crystal	space group	theory	remark	mixing energy relative to Hf2Zr3N5 and Ti2Zr3N5 in the Immm structure [meV per atom]
orthorhombic HfTiZr3N5	Imm2	DFT (LDA)	doubtful: it includes the strain energy of another functional's geometry	4.325